Simulation summary

Formula & Space group & System & Theory & Remark & Result \\
\hline
scandium iodide ScI3 & R-3, No. 148 & two-dimensional (2D) nanosheet, 3-layer stack & HSE06+D3 & - & computed band gap Eg 3.26 eV \\
Nb-Ru compound Nb5Ru3 & P4/mmm, No. 123 & neutral niobium antisite on the ruthenium site (NbRu) (site 1 of 2), Ru-rich case, periodic cell with 32 atoms & r²SCAN+rVV10 & doubtful: it includes the strain energy of another functional's geometry & energy of formation -0.02 eV \\
manganese iron nitride MnFe3N4 & I-42m, No. 121 & substitutional copper impurity at the manganese site (CuMn), substituted fraction x = 1/4 & r²SCAN+rVV10 & - & substitutional energy 1.38 eV \\
Ni5Si & - & (010) film, about 11 Å thick, with Cu for the outermost Ni & HSE12s & - & E_vac − EF 4.15 eV \\
CoRh3Cu4Al8 & Imm2 & - & PBEsol & - & average volume per atom 12.9 A^3/atom \\
ordered Hf0.5Ti0.5Te2 (110) & Imma, No. 74 & film 5.5 angstroms in thickness & HSE06 & - & computed minimum direct band gap 1.168 eV \\
Sr-Tl compound SrTl & - & (110)-cut slab, approx. thickness 8 Å, Li instead of the outermost Sr & WC & - & E_vac − EF 3.48 eV \\
KNa2PO3S & Cm, No. 8 & substitutional antimony impurity at the sulfur site (SbS), substituted fraction x = 1/4 & r²SCAN+D3(BJ)-ATM & - & net spin magnetic moment per cell 1 μ_B; maximum site-projected spin moment 0.292 μ_B \\
Zr-Co-Ga compound Zr2CoGa & P21/m, No. 11 & (010) facet, film 3.7 angstroms in thickness & r²SCAN & - & computed band gap Eg 0.00 eV \\
magnesium manganese gallium nitride Mg2MnGaN4 & Pmn21, No. 31 & neutral gallium antisite on the manganese site (GaMn), 32-atom host supercell & r²SCAN+rVV10 & - & net spin magnetic moment per cell 4 μ_B; maximum site-projected spin moment 1.598 μ_B \\
Fe-Pt-Pd-Ni compound Fe5Pt3PdNi & P4mm, No. 99 & (110) facet, film 7.5 angstroms in thickness & r²SCAN & - & DOS near EF (about ±0.2 eV) 0.764 states/eV per atom; electron spin polarization in an energy window around EF -62.27 %; maximum site-projected spin moment 3.471 μ_B \\
ordered InAs0.875Sb0.125 & R3, No. 146 & substitutional nitrogen impurity at the arsenic site (NAs) (site 2 of 3), substituted fraction x = 1/14 & CAM-B3LYP & doubtful & computed widest gap in the density of states around EF 1.120 eV; computed energy gap between occupied and unoccupied states 1.120 eV \\